Computed values

Task: estimate the DFT-r2SCAN result for pentatungsten trisilicide (I4/mcm) (W$_{5}$Si$_{3}$-type phase, stretched in the [001] direction under uniaxial stress conditions).
Answer: length of the most stretched W–W bond at 0% tensile strain 2.469 angstrom, length of the most stretched W–W bond at 1% tensile strain 2.493 angstrom, length of the most stretched W–W bond at 2.5% tensile strain 2.530 angstrom and length of the most stretched W–W bond at 5% tensile strain 2.592 angstrom

Task: estimate the DFT-r2SCAN result for an ordered alloy with Cu on 1 of 16 W sites in W (Im-3m) (neutral W15Cu cell of symmetry Pm-3m, in tension along [100], other stresses relaxed).
Answer: length of the most stretched W–W bond at 12.5% tensile strain 3.586 angstrom, length of the most stretched W–W bond at 13.8% tensile strain 3.614 angstrom, length of the most stretched W–W bond at 15% tensile strain 3.642 angstrom, length of the most stretched W–W bond at 16.2% tensile strain 3.662 angstrom and length of the most stretched W–W bond at 17.5% tensile strain 3.683 angstrom